Calculated properties

polar Pca2₁ ZrO₂ containing Ga on 6.25% of cation sites together with compensating O-site vacancies on 1.56% of O sites, (001)-oriented film at -1% biaxial strain, single Zr₃₀Ga₂O₆₃ special quasirandom structure / r2SCAN+rVV10 / average dynamical charge of Ga, Born (transverse) 3.52 e / average dynamical charge of Zr, Born (transverse) 5.34 e / average dynamical charge of O, Born (transverse) -2.66 e
B-doped wurtzite GaN with B on 4.17% of cation sites, (0001)-oriented film at -2% biaxial strain, single Ga₄₆B₂N₄₈ special quasirandom structure / r2SCAN+rVV10 / average Born effective charge of Ga perpendicular to the c axis 2.60 e / mean c-axis Born effective charge of Ga 2.76 e / average Born effective charge of B perpendicular to the c axis 2.36 e / mean c-axis Born effective charge of B 2.47 e / average Born effective charge of N perpendicular to the c axis -2.59 e / mean c-axis Born effective charge of N -2.75 e